Simulation summary

[r²SCAN + spin-orbit coupling] Ta₅Ni₄P₄ (tantalum nickel phosphide) in I4/m, #87, r2SCAN structure: mean Fermi velocity = 2.81 ×10⁵ m/s
[PBEsol] Heusler Cu2ZrAl in Fm-3m, r2SCAN structure: mean Fermi velocity = 7.05 ×10⁵ m/s
[LAK] Nb5Si3B in P63/mcm, r2SCAN structure: mean Fermi velocity = 4.29 ×10⁵ m/s
[r²SCAN + spin-orbit coupling] A15 Mo3Pt in Pm-3n, r2SCAN structure (remark: the lattice has imaginary phonons at 295 K in one or more functionals): mean Fermi velocity = 3.96 ×10⁵ m/s
[HSE06] ZrNiAl-type LaPdSn, r2SCAN structure: mean Fermi velocity = 4.73 ×10⁵ m/s
[PBEsol] BaPdGe3 in I4mm, r2SCAN structure: mean Fermi velocity = 7.94 ×10⁵ m/s
[HSE06] alpha-tungsten silicide, r2SCAN structure: mean Fermi velocity = 8.69 ×10⁵ m/s
[LAK] chromium diphosphide in C2/m, #12, r2SCAN structure, axes b < c < a: mean Fermi velocity = 3.61 ×10⁵ m/s
[r²SCAN] GeNb₃S₆ in P6₃/mcm, #193, r2SCAN structure: mean Fermi velocity = 3.86 ×10⁵ m/s
[HSE06] tantalum heminitride in P3̄m1, #164, r2SCAN structure: mean Fermi velocity = 9.20 ×10⁵ m/s
[r²SCAN] ScCuGe (scandium copper germanide) in P6̄2m, #189, r2SCAN structure: mean Fermi velocity = 3.86 ×10⁵ m/s
[HSE06] LaRu4P12 in Im-3, r2SCAN structure: mean Fermi velocity = 2.92 ×10⁵ m/s
[LAK] Nb₅Ge₃B in P6₃/mcm, #193, r2SCAN structure: mean Fermi velocity = 4.19 ×10⁵ m/s
[r²SCAN + spin-orbit coupling] Sc₅Pd₄Si₆ (scandium palladium silicide) in Immm, #71, r2SCAN structure, axes a < b < c: mean Fermi velocity = 3.61 ×10⁵ m/s
[r²SCAN] La₂PI₂ in P3̄m1, #164, r2SCAN structure (remark: without dispersion, so weakly bound layers or chains may lie too far apart): mean Fermi velocity = 5.19 ×10⁵ m/s
[r²SCAN] A15 V3As in Pm-3n, r2SCAN structure: mean Fermi velocity = 2.67 ×10⁵ m/s
[HSE06] Pd₅InAs (palladium indium arsenide) in P4/mmm, #123, r2SCAN structure: mean Fermi velocity = 8.36 ×10⁵ m/s
[r²SCAN + spin-orbit coupling] Ca-Pt-In compound Ca₂Pt₂In in C2/c, #15, r2SCAN structure, axes b < c < a: mean Fermi velocity = 4.63 ×10⁵ m/s
[r²SCAN] CaAu₂Si₂ (calcium gold silicide) in I4/mmm, #139, r2SCAN structure: mean Fermi velocity = 9.92 ×10⁵ m/s
[LAK] MgPd₅P (magnesium palladium phosphide) in P4/mmm, #123, r2SCAN structure: mean Fermi velocity = 6.76 ×10⁵ m/s
[HSE06] Y₄Rh₉Si₅ (yttrium rhodium silicide) in R3̄m, #166, r2SCAN structure: mean Fermi velocity = 5.21 ×10⁵ m/s
[r²SCAN + spin-orbit coupling] Ba-Ni-Al compound BaNi₂Al₉ in P6/mmm, #191, r2SCAN structure: mean Fermi velocity = 6.32 ×10⁵ m/s
[PBEsol] Lu3Os in Pnma, r2SCAN structure, axes c < a < b: mean Fermi velocity = 2.69 ×10⁵ m/s
[r²SCAN] HfCoAs (hafnium cobalt arsenide) in Pnma, #62, r2SCAN structure, axes b < a < c (remark: its Fermi surface is small, so slight doping could change this greatly): mean Fermi velocity = 2.56 ×10⁵ m/s